AlN [P63mc], ordered alloy with Ga on 1 of 2 Al sites, wurtzite structure, neutral AlGaN2 cell of symmetry P3m1, Ga fills whole (0001) planes, in tension along [0001], other stresses relaxed by RPBE -> true stress in tension at 1% strain 3.22 GPa, true stress in tension at 2.5% strain 8.02 GPa, true stress in tension at 5% strain 15.7 GPa, true stress in tension at 7.5% strain 22.3 GPa, true stress in tension at 10% strain 27.5 GPa, true stress in tension at 12.5% strain 30.4 GPa
the aqueous cleavage of the Y-O bond of YCl2(H2O)-OY(OH)2(H2O) (a cluster model of Y2O3) by HF2⁻, 3 further explicit waters, etchant at 1 mol/L, a path on which the metal first binds the new group by PBE0-D3(BJ)/SMD//B3LYP-D4 (remark: this method missed its lab check; includes the metal's uptake of water; the metal may hold too few waters; forms with a further bridge, which can be much lower, were left out) -> G<sub>rel</sub> of the reactant complex (RC) at 25 °C, with the infinitely separated reactants set to zero -89.0 kJ mol⁻¹, free energy of the Y–F bond-forming transition state TS1 relative to the isolated reactants at 25 °C -69.6 kJ mol⁻¹, ΔG(INT1) at 25 °C relative to separated reactants (scissile bond intact, incoming non-water ligand coordinated to the metal) -116.1 kJ mol⁻¹, Gibbs free energy change ΔG on going from the separated reactants to the second TS (Y–F bond formation) at 25 °C -83.1 kJ mol⁻¹, free energy of intermediate 2, with the bond unbroken and a new non-aqua ligand on the metal centre, relative to the isolated reactants at 25 °C -140.0 kJ mol⁻¹, ΔG(TS3, 2 H transfers) vs. separated reactants at 25 °C -114.1 kJ mol⁻¹